First-principles data

According to PET-OMat-S (machine-learned potential), W2CrReO12 in I4/mmm has a volume per atom of 14 Å³ per atom. At the r2SCAN meta-GGA level, SrPd2BiP in I4mm shows a near-Fermi-level density of states (DOS, window half-width ≈ 0.2 eV) of 0.423 states/eV per atom. According to DFT (PBEsol), a (10-10) slab of HfRe2 in P63/mmc (4.5 Å thick layer) has an average nearest-neighbor distance of 2.626 Å, a separation of the film's two opposite outermost atomic planes of 2.891 Å and a shortest nearest-neighbor distance of 2.378 Å. At the r2SCAN meta-GGA level, a thin (110)-oriented layer of tungsten dioxide (WO2) (t ≈ 10 Å, outermost O atoms replaced with Se) shows a near-Fermi-level density of states (DOS, window half-width ≈ 0.2 eV) of 0.362 states/eV per atom. At the DFT (PBEsol) level, the (010) surface of Li2ScBiS4 in C2/m (5.7 Å film) shows an EA of 4.3 eV. According to DFT-LDA, a neutral missing O atom (site 3 of 5) in BiSbAs2O10 in P-1 (28-atom supercell, elemental reference states) (remark: doubtful: it includes the strain energy of another functional's geometry) has an E_form of 1.1 eV. According to DFT (PBE), a (11-20) slab of InAlPAs in R3m (4.1 Å thick layer) has an E_vac − E_VBM of 5.7 eV. According to DFT (PBE), NiAgIn3 in P3m1 (remark: without LO-TO splitting) has a highest Γ-point phonon frequency of 191 cm⁻¹. At the DFT (PBEsol) level, the (100) surface of ThRhSi3 in I4mm (4.2 Å film) shows a calculated band gap of 0.0 eV. As measured, bulk ThRhSi3 (tI10, I4mm) has a band gap of 0 eV (a metal, no gap). According to DFT-LDA, ditantalum silicide (Ta2Si) in I4/mcm has a volume per atom of 15 Å³ per atom. At the DFT (PBEsol) level, B2SbAs in P-4m2 shows a ΘD (elastic) of 551.3 K. At the r2SCAN meta-GGA level, a (11-20) film of YGa2 (about 13 Å thick) shows an E_vac − EF of 4.4 eV.